Q: What does PBEsol give for a germanium substitutional on silicon (site 3 of 4) in PdPt3Si4 (Pm, No. 6) (site fraction 1/16)?
A: The ΔE_sub is 0.45 eV.

Task: estimate the PBE result for PtRh(11-20) surface (R-3m, No. 166) (8.3 Å thick).
Answer: electron work function 5.07 eV

Task: estimate the PBEsol result for BiPb (Fm-3m, No. 225).
Answer: calculated VBM–CBM gap 0.00 eV

In experiments on Sb2Te3 (R-3m), the work function is 4.45 eV (bulk material value).
Task: estimate the PBE result for the (100) surface of Sb2Te3 (Immm) (8.6 Å film) (remark: doubtful: the cells may differ in a second way, such as a distortion that only some of them made, so their differences needn't come from the stated change).
Answer: electron work function 4.30 eV

Q: What does GFN1-xTB (tight binding) give for Sb substituting for Se in TiSSe (P-6m2) (1 in 8)?
A: The mean density of states in a window of roughly ±0.4 eV centred on EF is 0.926 states/eV per atom.

Task: estimate the PBEsol result for a neutral H interstitial in Pt3NiAl4 (R3) (32-atom cell, from the pure elements).
Answer: formation enthalpy 0.52 eV

Task: estimate the PBE+D3(BJ) result for a two-dimensional (2D) nanosheet of MoWS4 (C2/m, No. 12) (2 layers thick).
Answer: ionization potential (IP) 5.37 eV

Task: estimate the PBE result for BaPbTi2O6 (I4mm).
Answer: mean atomic volume 14.2 Å³ per atom

Q: What does TPSS give for Mn substituting for Ru in TaRuSb (F-43m) (1 in 8) (remark: doubtful: it includes the strain energy of another functional's geometry)?
A: The ΔE_sub is 0.95 eV.

Task: estimate the r2SCAN result for the (11-20) surface of Cd2SSe (R-3m) (3.9 Å film).
Answer: average nearest-neighbour interatomic distance 2.527 angstrom, slab thickness between the outermost nuclei 2.498 angstrom and minimum atomic pair distance r_min 2.502 angstrom

Task: estimate the PBEsol result for a tellurium substitutional on bromine in a sheet of Ge2PBr (site fraction 1/8) (remark: doubtful: the moment doesn't fit the electron count, so bands are partly filled on this k-mesh).
Answer: total magnetization of the cell 0.761 μ_B and largest atomic spin magnetic moment 0.076 μ_B

Q: What does GFN1-xTB (tight binding) give for PbHfSi4N8 (R3m, No. 160)?
A: The C44 is 86.70 GPa, the maximum zone-centre vibrational frequency of the computational cell is 795.5 cm-1 and the ΔE_mix vs. R3m HfSi2N4 and R3m PbSi2N4 is 62.02 meV atom⁻¹.